DFT results

With r2SCAN, we obtain for an O atom (bonded to 1 In and 2 Ga; 3.10 Å from the defect) at an O vacancy with one H 2.1 Å away (charge -1; as H on metal; the missing O was bonded to 1 In and 2 Ga; the metals nearest to the vacant site are Ga at 1.6 Å, Ga at 1.6 Å, In at 2.3 Å, Ga at 3.5 Å and Ga at 3.8 Å) in amorphous In-Ga-Zn oxide (In:Ga:Zn = 2:3:1) (remark: not checked against measurements; a learned potential made the glass; metals trap two of the electrons, and in HSE06 such forms are almost never as stable as charge +1; without the cell's charged background, about 0.2 eV higher per unit of positive charge; with the core hole its sign may differ) an initial-state contribution to the O 1s binding energy shift from the average over O atoms in the defect-free film of 0.08 eV and an initial-state O 1s core-level shift (CLS) from the same atom's binding energy in the pristine structure of -0.17 eV.
With RPBE//rev-vdW-DF2, we obtain for the decomposition of SiI4* into SiI3* and I* over the Mo/Si-terminated (110) facet of MoSi2 in its tetragonal phase (remark: the barrier may be too low, as DFT didn't follow the whole path) an activation energy from the adsorbed reactant of 0.28 eV and a transition-state energy relative to the gas-phase reactant of -1.20 eV.